Calculated properties

Calculations on Mg on Al's site in Ga3AlP4 (space group P-43m) (an ordered alloy) with r2SCAN meta-GGA yield a Bader charge of the Mg atom in charge state -1 of 1.61 e.